Relaxed structures from a DFT study of these cases:
- tricarbonyl(trimethylenemethane)ruthenium adsorbed on a full inhibitor layer of (3-aminopropyl)triethoxysilane (bound by APTES → SiC9H22NO3* + ½ H2; 1.3 per nm²) on bare Ru(0001)
- the reaction Ru(tmm)(CO)3 → Ru(tmm)(CO)2* + CO* (Ru(tmm)(CO)3 = tricarbonyl(trimethylenemethane)ruthenium) at a full inhibitor layer of (3-aminopropyl)triethoxysilane (bound by APTES → SiC9H22NO3* + ½ H2; 1.3 per nm²) on bare Ru(0001)
- the reaction Ru(tmm)(CO)3 → Ru(tmm)(CO)3* (between the inhibitors; Ru(tmm)(CO)3 = tricarbonyl(trimethylenemethane)ruthenium) at a full inhibitor layer of (3-aminopropyl)triethoxysilane (bound by APTES → SiC9H22NO3* + ½ H2; 1.3 per nm²) on bare Ru(0001)
- the reaction Ru(tmm)(CO)3 → C7H5O3Ru* + H* (by C-H scission; Ru(tmm)(CO)3 = tricarbonyl(trimethylenemethane)ruthenium) at a full inhibitor layer of (3-aminopropyl)triethoxysilane (bound by APTES → SiC9H22NO3* + ½ H2; 1.3 per nm²) on bare Ru(0001)
- the reaction [C9H22NO3Si]* + Ru(tmm)(CO)3 → [C9H22NO3Si]Ru(tmm)(CO)2* + CO (Ru(tmm)(CO)3 = tricarbonyl(trimethylenemethane)ruthenium) at a full inhibitor layer of (3-aminopropyl)triethoxysilane (bound by APTES → SiC9H22NO3* + ½ H2; 1.3 per nm²) on bare Ru(0001)
- tricarbonyl(trimethylenemethane)ruthenium adsorbed on a full inhibitor layer of (3-aminopropyl)triethoxysilane (bound by APTES → SiC9H22NO3* + ½ H2; 1.3 per nm²), less one molecule per cell, on bare Ru(0001)
- the reaction Ru(tmm)(CO)3 → Ru(tmm)(CO)2* + CO* (Ru(tmm)(CO)3 = tricarbonyl(trimethylenemethane)ruthenium) at a full inhibitor layer of (3-aminopropyl)triethoxysilane (bound by APTES → SiC9H22NO3* + ½ H2; 1.3 per nm²), less one molecule per cell, on bare Ru(0001)

They can include metastable forms and reference structures, such as a clean host or a free molecule. Learned potentials proposed many of the starting structures, and made any amorphous part.

A slab (C16H28NO6Ru101Si), relaxed in r2SCAN+rVV10 with the first 50 atoms held:
153
Lattice="13.485 0 0 -6.7425 11.6784 0 0 0 27.5" pbc="T T F"
Ru 0 1.557 6
Ru 2.697 1.557 6
Ru 5.394 1.557 6
Ru 8.091 1.557 6
Ru 10.788 1.557 6
Ru -1.349 3.893 6
Ru 1.348 3.893 6
Ru 4.045 3.893 6
Ru 6.742 3.893 6
Ru 9.439 3.893 6
Ru -2.697 6.229 6
Ru 0 6.229 6
Ru 2.697 6.229 6
Ru 5.394 6.229 6
Ru 8.091 6.229 6
Ru -4.046 8.564 6
Ru -1.349 8.564 6
Ru 1.348 8.564 6
Ru 4.045 8.564 6
Ru 6.742 8.564 6
Ru -5.394 10.9 6
Ru -2.697 10.9 6
Ru 0 10.9 6
Ru 2.697 10.9 6
Ru 5.394 10.9 6
Ru 1.348 0.779 8.126
Ru 4.045 0.779 8.126
Ru 6.742 0.779 8.126
Ru 9.439 0.779 8.126
Ru 12.136 0.779 8.126
Ru 0 3.114 8.126
Ru 2.697 3.114 8.126
Ru 5.394 3.114 8.126
Ru 8.091 3.114 8.126
Ru 10.788 3.114 8.126
Ru -1.349 5.45 8.126
Ru 1.348 5.45 8.126
Ru 4.045 5.45 8.126
Ru 6.742 5.45 8.126
Ru 9.439 5.45 8.126
Ru -2.697 7.786 8.126
Ru 0 7.786 8.126
Ru 2.697 7.786 8.126
Ru 5.394 7.786 8.126
Ru 8.091 7.786 8.126
Ru -4.046 10.121 8.126
Ru -1.349 10.121 8.126
Ru 1.348 10.121 8.126
Ru 4.045 10.121 8.126
Ru 6.742 10.121 8.126
Ru -0.003 1.556 10.244
Ru 8.083 1.561 10.246
Ru 10.807 1.565 10.249
Ru 1.345 3.874 10.233
Ru -2.7 6.233 10.208
Ru -0.012 6.235 10.224
Ru 2.71 6.234 10.226
Ru -2.696 10.908 10.232
Ru 0.002 10.899 10.248
Ru 2.703 10.907 10.249
Ru 5.401 10.904 10.248
Ru 2.691 1.563 10.257
Ru 5.4 1.558 10.262
Ru -1.339 3.903 10.259
Ru 4.051 3.9 10.269
Ru 6.74 3.891 10.264
Ru 9.426 3.895 10.252
Ru 5.399 6.226 10.272
Ru 8.086 6.229 10.261
Ru -4.044 8.569 10.254
Ru -1.353 8.563 10.264
Ru 1.357 8.567 10.258
Ru 4.05 8.567 10.253
Ru 6.743 8.566 10.252
Ru -5.393 10.9 10.254
Ru 6.755 0.724 12.333
Ru 4.012 0.753 12.281
Ru 9.474 0.775 12.297
Ru 2.701 3.081 12.285
Ru 5.361 3.087 12.337
Ru 8.121 3.097 12.34
Ru 10.794 3.111 12.269
Ru 1.334 5.43 12.316
Ru 4.031 5.495 12.322
Ru 6.761 5.475 12.338
Ru 9.479 5.455 12.297
Ru -2.681 7.791 12.333
Ru 0.021 7.833 12.29
Ru 2.699 7.825 12.287
Ru 5.406 7.822 12.29
Ru 8.077 7.827 12.285
Ru -4.032 10.134 12.301
Ru -1.355 10.096 12.281
Ru 1.369 10.09 12.287
Ru 4.052 10.121 12.299
Ru 6.744 10.094 12.304
Ru 1.398 0.739 12.367
Ru 12.112 0.751 12.359
Ru -1.313 5.445 12.409
Ru -0.012 3.142 12.458
C 0.003 1.595 13.772
C -2.589 6.197 14.031
C 2.134 5.61 14.151
H 9.862 5.746 14.215
H -2.741 7.322 14.217
H 9.539 1.21 14.31
N 6.663 0.519 14.501
C 8.302 3.016 14.502
O 3.282 5.8 14.523
O 5.373 3.077 14.605
Ru 0.285 4.977 14.604
O 6.757 5.383 14.577
H 5.984 1.245 14.714
H 3.328 3.232 14.684
H 9.069 3.777 14.705
H -0.551 11.309 14.657
H 5.668 7.113 14.76
H 8.091 7.708 14.841
O -0.001 1.343 14.941
C 8.816 1.683 15.037
H 11.24 3.624 15.055
Si 6.785 3.808 15.119
C -1.712 5.735 15.14
H 3.871 0.873 15.178
H -0.582 7.578 15.318
C 7.802 0.628 15.437
C 4.136 3.001 15.388
C 6.367 6.532 15.375
H 1.552 11.332 15.479
C -1.66 4.381 15.571
C -0.694 6.572 15.714
C 7.579 7.344 15.743
H 9.474 1.842 15.903
C 3.945 1.628 15.971
C 1.044 4.154 16.087
H 4.162 3.778 16.151
H 5.826 6.172 16.252
H 8.292 6.76 16.332
H 7.279 8.222 16.32
H 7.406 0.853 16.436
H 3.002 1.609 16.519
H -1.447 4.175 16.613
H 4.752 1.369 16.661
O 6.594 3.83 16.747
H -0.485 6.466 16.772
O 1.509 3.633 17.008
H 8.559 4.407 17.147
C 7.681 3.998 17.663
H 7.96 3.01 18.045
H 7.014 5.901 18.426
C 7.257 4.903 18.795
H 6.377 4.498 19.295
H 8.062 4.994 19.526
